DFT results

HSE06 run on KHgSbS3 in P21/c finished: calculated lowest direct bandgap = 2.53 eV
r2SCAN+rVV10 run on SrBr2 in Pbca finished: calculated lowest direct bandgap = 5.24 eV
HSE06 run on CsAs4O6I in P6/mmm finished: calculated lowest direct bandgap = 4.20 eV
HSE06 run on CrZr6I12 in R-3 finished: calculated lowest direct bandgap = 1.62 eV